Simulation summary

| crystal | symmetry | functional | result |
|---|---|---|---|
| Cd1 H4 N12 P6 | #64 | r2SCAN meta-GGA | hole effective mass along the c axis 2.7 m_0; a-axis hole mass m<sub>h</sub>,a 3.1 m_0; effective hole mass parallel to b 6.5 m_0 |
| F2 Fe1 S6 | #2 | r2SCAN+rVV10 | effective mass of holes at an angle of 20° to [1−11] 5.3 m_0; effective mass of holes at an angle of 9° to [110] 19 m_0 |
| Cd1 O6 Se2 Sr1 | #14 | r2SCAN meta-GGA | hole eff. mass (24° from a) 3.0 m_0; effective mass of holes at an angle of 21° to [101] 6.5 m_0; effective hole mass parallel to b 9.7 m_0 |
| K1 Na1 O5 Sm1 Ta1 | #129 | r2SCAN meta-GGA | m<sub>h</sub>* (ab plane) 1.1 m_0 |
| C<sub>20</sub>H<sub>16</sub>N<sub>4</sub>O<sub>16</sub>Yb<sub>2</sub> | #2 | r2SCAN+rVV10 | effective hole mass parallel to b 2.3 m_0; hole eff. mass (9° from a) 18 m_0 |
| As1 H1 O5 Sr1 Zn1 | #19 | r2SCAN meta-GGA | a-axis hole mass m<sub>h</sub>,a 0.97 m_0; hole effective mass along the c axis 6.4 m_0; effective hole mass parallel to b 9.2 m_0 |
| C2 La1 Na1 O6 | #26 | r2SCAN meta-GGA | a-axis hole mass m<sub>h</sub>,a 1.7 m_0; effective hole mass parallel to b 8.3 m_0; hole effective mass along the c axis 11 m_0 |
| GeAsP | P21 | r2SCAN+rVV10 | hole mass 5° off the ab-plane normal 0.28 m_0; effective hole mass parallel to b 0.55 m_0; hole eff. mass (5° from a) 0.78 m_0 |
| Ca1 O4 P1 Tl1 | #11 | r2SCAN+rVV10 | effective hole mass parallel to b 2.3 m_0; effective mass of holes at an angle of 9° to [101] 3.2 m_0; effective mass of holes at an angle of 6° to [10−1] 12 m_0 |
| Sb3 Sr2 | #14 | r2SCAN+rVV10 | hole mass 18° off the ab-plane normal 0.32 m_0; hole eff. mass (18° from a) 0.44 m_0; effective hole mass parallel to b 0.47 m_0 |
| Ga1 Na1 Rb2 Sb2 | #72 | r2SCAN+rVV10 | a-axis hole mass m<sub>h</sub>,a 0.40 m_0; hole effective mass along the c axis 1.6 m_0; effective hole mass parallel to b 14 m_0 |
| SrY2Te4 | Cmcm | r2SCAN+rVV10 | hole effective mass along the c axis 0.30 m_0; effective hole mass parallel to b 0.86 m_0; a-axis hole mass m<sub>h</sub>,a 1.6 m_0 |
| K2 Mn1 O10 Si4 | #2 | r2SCAN+U | effective mass of holes at an angle of 10° to [111] 17 m_0; hole eff. mass (19° from a) 29 m_0 |
| Ag2 F7 V1 | #15 | r2SCAN meta-GGA | hole effective mass at 2° from the a* axis 1.8 m_0; effective hole mass parallel to b 8.8 m_0; effective hole mass along a direction tilted 2° from the c axis 17 m_0 |
| Cl2 Ge1 Se1 | #52 | r2SCAN+rVV10 | effective hole mass parallel to b 1.9 m_0; a-axis hole mass m<sub>h</sub>,a 1.9 m_0; hole effective mass along the c axis 22 m_0 |
| YCuSe2 | Pnma | r2SCAN meta-GGA | effective hole mass parallel to b 0.60 m_0; hole effective mass along the c axis 1.1 m_0; a-axis hole mass m<sub>h</sub>,a 1.3 m_0 |
| Cr3 Li4 Mn1 O8 | #12 | r2SCAN+U | effective hole mass parallel to b 6.2 m_0; a-axis hole mass m<sub>h</sub>,a 8.0 m_0 |
| cesium tetrabromoaluminate | #62 | r2SCAN+rVV10 | effective hole mass parallel to b 1.4 m_0; hole effective mass along the c axis 13 m_0; a-axis hole mass m<sub>h</sub>,a 37 m_0 |
| WSeS | P-6m2 | r2SCAN+rVV10 | m<sub>h</sub>* (ab plane) 0.69 m_0; hole effective mass along the c axis 0.88 m_0 |
| C2HCl5 | P21/c | r2SCAN+rVV10 | effective hole mass parallel to b 1.8 m_0; hole effective mass at 21° from the a* axis 2.4 m_0 |
| La2(C4O4)(SO4)2·4H2O | P21/c | r2SCAN+rVV10 | hole eff. mass (18° from a) 8.4 m_0; hole mass 18° off the ab-plane normal 16 m_0; effective hole mass parallel to b 17 m_0 |
| Hg1 Se3 Si1 | #2 | r2SCAN+rVV10 | effective hole mass along a direction tilted 7° from the c axis 0.50 m_0; effective mass of holes at an angle of 18° to [110] 1.9 m_0; effective mass of holes at an angle of 7° to [1−10] 8.7 m_0 |
| Np3 Se8 Tl4 Y1 | #166 | r2SCAN+rVV10 | m<sub>h</sub>* (ab plane) 0.68 m_0; hole effective mass along the c axis 8.1 m_0 |
| As1 Li1 Mo1 O6 | #33 | r2SCAN meta-GGA | effective hole mass parallel to b 2.5 m_0; a-axis hole mass m<sub>h</sub>,a 6.7 m_0; hole effective mass along the c axis 7.9 m_0 |